At the HSE level, Ca6La2O9 (space group P-31m) shows a theoretical least direct gap of 5.31 eV.